Simulation summary

* B20 PtAl in P213: EAM (force field) (remark: without LO-TO splitting) highest Γ-point phonon frequency 308 cm⁻¹
* intermetallic EuGa2Al2 in I4/mmm, no. 139: DFT (PBE) heat of formation -0.43 eV atom⁻¹
* calcium magnesium iron hydride CaMgFeH6 in F-43m, no. 216, +0.75% (110) biaxial strain: GW (G0W0 from PBE) calculated Eg (direct) 2.625 eV
* Au2WS4 in P-42m, -3% uniaxial strain along [110]: r2SCAN meta-GGA calculated VBM–CBM gap 0.76 eV